Formula, Space group, Case, Functional, Result
Ba2SnGeO6, P4/mmm, +2.4% biaxial strain in the (001) plane, DFT-PBEsol, strain perpendicular to the (001) plane -1.442 %
RbPtO6I, "P312, #149", -, hybrid DFT (HSE06), computed Eg (direct) 3.672 eV
TaWMoS6, "Cm, #8", under biaxial strain of +1% in the (001) plane, rev-vdW-DF2, atomic volume 18.5 A^3/atom
Sn2SSe3, "P3m1, #156", lattice parameters set to Mo2SSe3 values, HSE12, computed E_gap 0.00 eV